InAs (Pmmn), on the lattice of InSb by PBE → mean nearest-neighbor separation 3.073 Å, mean bond length between the As site and its 8 nearest neighbours 3.212 Å